Computed values

hydroxylated monoclinic HfO2(-111) surface (2.3 terminal OH/nm², 2.3 bridging OH/nm²), C atom (in C13H17HfO; bonded to H, 2 C and Hf; one of 8 alike) of the adsorbed product of the step O-H* + Hf(MeCp)2Me(OMe) → O-Hf(MeCp)2(OMe)* + CH4, at a coverage of 0.76/nm²
functional: r²SCAN on r²SCAN+rVV10 geometries
remark: the product may have lower forms
ground-state Bader charge of C: -0.24 e
Bader charge on C in the core-hole state, including the charge of the hole: -1.29 e
adsorbate's uptake of Bader electrons in response to core ionisation (overstates the charge transfer): 0.15
initial-state C 1s CLS range over like atoms (max − min): 0.30 eV